Within r2SCAN, NaY2FeO6 (R-3) (+3% uniaxial strain along [0001]) is found to have an average transverse strain of -0.226 %.
pseudocubic CdIn<sub>2</sub>Se<sub>4</sub> (under +4.5% shear between [110] and [001]) was studied in PBEsol (remark: without LO-TO splitting), where its highest optical phonon frequency at Γ equals 209 1/cm.
CaGaGeH (P3m1, no. 156) (+2% (0001) biaxial strain, out-of-plane dimension fixed) was studied in r2SCAN, where its conduction-band effective mass equals 0.22 mₑ.
A 2D slab of NiO was studied in LDA, where its density of electronic states g(E) within roughly 0.4 eV on either side of the Fermi level equals 1.109 states/eV per atom, its near-E<sub>F</sub> spin polarization equals -38.28 % and its highest spin moment of any atom equals 0.740 μB.